Q: What does rVV10 give for a 2D sheet of Sn2TeS6 [P-31m, #162] (1 layer)?
A: The calculated band gap is 1.16 eV.

Q: What does BEEF-vdW give for Au3Te6BrCl2 [P1]?
A: The calculated band gap is 0.00 eV.

Q: What does HSE06 give for titanium monosilicide(010) [Cmcm, #63] (4.7 Å film)?
A: The calculated band gap is 0.00 eV.
As measured, bulk TiSi (Pnma) has a band gap of 0 eV (metallic, no gap).

Q: What does BEEF-vdW give for Pd2Au2AgCu2(001) [C2/m, #12] (5.9 Å film)?
A: The calculated band gap is 0.00 eV.

Task: estimate the HSE06 result for Ca3Pd2Au(110) [P4/mmm, #123] (7.4 Å film).
Answer: calculated band gap 0.00 eV

Task: estimate the HISS result for Ba3MgAg2(110) [P4/mmm, #123] (11.4 Å film).
Answer: calculated band gap 0.00 eV

Task: estimate the HSE06 result for Cd3STe2 [Imm2, #44].
Answer: calculated band gap 1.36 eV

Q: What does HSE06 give for Zr2Pd2InSb [I-42d, #122]?
A: The calculated band gap is 0.67 eV.

Q: What does HISS give for a (001) slab of RuNiSi (about 10 Å thick (on the ordered crystal's own axes), with Pd for the outermost Ni)?
A: The calculated band gap is 0.00 eV.

Q: What does HSE06 give for Zr4FeGa [P4/mcc, #124]?
A: The calculated band gap is 0.00 eV.

Q: What does HSEsol give for In6N2AsPSb2 [Cm, #8]?
A: The calculated band gap is 0.00 eV.

Q: What does PBEsol give for Rb3TcO4 [I-42m]?
A: The calculated band gap is 0.90 eV.

Task: estimate the HISS result for NbVC [C2/m, #12].
Answer: calculated band gap 0.00 eV

Q: What does HSE06 give for the (11-20) surface of BaZnAl2 [R-3m] (8.6 Å film)?
A: The calculated band gap is 0.00 eV.

Task: estimate the HSE03 result for the (10-10) surface of Sr6RhSb2 [P-62m] (15.0 Å film).
Answer: calculated band gap 0.00 eV

Task: estimate the HSE06 result for the (100) surface of CdHg2Zn2Se5 [Imm2] (8.3 Å film).
Answer: calculated band gap 1.66 eV